First-principles data

monoclinic yttrium indium iodide YInI4 in C2/m
functional: r2SCAN+rVV10
E above hull: 45 meV per atom
E_coh: 3.35 eV atom⁻¹
density ρ: 4.64 g cm⁻³
formation energy with SOC: -1.193 eV atom⁻¹